CsNaH2I4 (I422) by LDA -> electron effective mass 0.32 m_e
monoclinic ordered CdBr1.25Cl0.75 (Pm, monoclinic) by r2SCAN+D4 -> electron effective mass 0.33 m_e
CsInCdBr6 (P312) by r2SCAN -> electron effective mass 0.67 m_e
Au3N (Pm-3m) by HISS -> electron effective mass 0.19 m_e
tetragonal Sr4MgS5 (I4/mmm, tetragonal) by WC -> electron effective mass 0.40 m_e
Pb2Zn2STe3 (Pm) by PBEsol -> electron effective mass 0.12 m_e
orthorhombic MgGeF4 (Amm2, orthorhombic) by r2SCAN -> electron effective mass 0.51 m_e
monoclinic Sc4N2O3 (C2/m, monoclinic) by r2SCAN -> electron effective mass 1.20 m_e
rhombohedral Ba2CuO2F (R-3m, rhombohedral) by TASK -> electron effective mass 1.12 m_e
hexagonal NaSrCO3F (P-6m2, hexagonal) by PBEsol+D3 -> electron effective mass 0.67 m_e
trigonal ScAgS2 (P3m1, trigonal) by PBEsol -> electron effective mass 0.82 m_e
orthorhombic CdHgZn4S2Te4 (C222, orthorhombic) by vdW-DF3-opt2 -> electron effective mass 0.05 m_e
InGaAl2Sb4 (Cm) by TASK -> electron effective mass 0.08 m_e
stannite-type Cu2ZnSiS4 by r2SCAN -> electron effective mass 0.24 m_e
Ba2TlNbO6 (I4/m) by HLE17 -> electron effective mass 0.35 m_e
BiSeO (I4/mmm) by EV93 (remark: doubtful) -> electron effective mass 0.30 m_e
tetragonal ordered LiIn0.5Ga0.5Se2 (I-42m, tetragonal) by r2SCAN -> electron effective mass 0.19 m_e
orthorhombic Rb2TlI3 (Immm, orthorhombic) by TASK (remark: doubtful) -> electron effective mass 0.53 m_e
monoclinic ordered Cu2Sn0.5Ge0.5S3 (Cm, monoclinic) by HSE06 -> electron effective mass 0.17 m_e
tetragonal ordered Mg0.2Hg0.8Se (I-4, tetragonal) by HSE06 -> electron effective mass 0.05 m_e
tetragonal Na2HgSnSe4 (I-4, tetragonal) by PBEsol -> electron effective mass 0.19 m_e
trigonal ordered Cd0.25Hg0.25Zn0.5S (P3m1, trigonal) by r2SCAN -> electron effective mass 0.15 m_e
hexagonal LaTlO3 (P63/mmc, hexagonal) by PBEsol -> electron effective mass 0.36 m_e
rhombohedral LaClBrI (R3m, rhombohedral) by r2SCAN+D3(BJ) -> electron effective mass 8.50 m_e
tetragonal YInN2 (I41/amd, tetragonal) by MVS -> electron effective mass 0.21 m_e
triclinic ordered K0.5Rb0.5IBr0.5Cl0.5 (P1, triclinic) by PBEsol -> electron effective mass 0.70 m_e
orthorhombic ordered AlAs0.2Sb0.8 (Imm2, orthorhombic) by HLE16 -> electron effective mass 0.10 m_e
BeCdGeS4 (I-4) by r2SCAN+D3(BJ) -> electron effective mass 0.25 m_e
HfSn3S6Se2 (R-3m) by r2SCAN -> electron effective mass 0.41 m_e
rhombohedral Ga3Al4N7 (R3m, rhombohedral) by LDA -> electron effective mass 0.26 m_e
cubic CsRbHfCl6 (F-43m, cubic) by r2SCAN+D3(BJ)-ATM (remark: doubtful) -> electron effective mass 1.78 m_e
rhombohedral InGa6P7 (R3m, rhombohedral) by PBEsol (remark: doubtful) -> electron effective mass 0.19 m_e